| Compound | Space group | Case | Method | Density of states within about 0.4 eV of the Fermi level [states/eV per atom] |
|---|---|---|---|---|
| RhPt3Al4 | R3 | Pd substituting for Pt, 1 in 12 | optB88-vdW | 0.403 |